Si (elemental silicon), Fe_i–H_i complex, charge +2, Cs symmetry by r²SCAN (remark: further local modes may be missing) => ⟨d(H–Si)⟩ (defect H, 2 neighbors, 64-site cell, 1 k-point) 1.590 Å, total spin magnetic moment 3 μB